First-principles data

Formula, Space group, System, Method, Result
tetragonal ordered Cd₀.₂₅Zn₀.₇₅Te, P4̄m2, -, PBEsol0, calculated bandgap 2.67 eV
CoNiSi4, R-3m, -0.8% biaxial strain in the (11-20) plane, GFN1-xTB (tight binding), mean atomic volume 14.1 A^3/atom